DFT results

formula	theory	result
CH3NHCH2C adsorbed on Ni(111)	rev-vdW-DF2	shortest C-Ni distance (adsorbate C, surface Ni) 1.83 Å; shortest N-Ni distance (adsorbate N, surface Ni) 2.08 Å; C–C bond length in the adsorbate 1.50 Å; longest C-N bond length in the adsorbate 1.51 Å
CH₃CH(CH₃)NCHCHNC(CH₂)CH₃ adsorbed on the Al/Ni termination of NiAl(110)	rev-vdW-DF2	shortest C-Ni distance (adsorbate C, surface Ni) 2.07 Å; shortest C-Al distance (adsorbate C, surface Al) 2.42 Å; shortest N-Al distance (adsorbate N, surface Al) 1.92 Å; shortest N-Ni distance (adsorbate N, surface Ni) 2.09 Å; d_max(C-C) within the adsorbate 1.53 Å; longest C-N bond length in the adsorbate 1.50 Å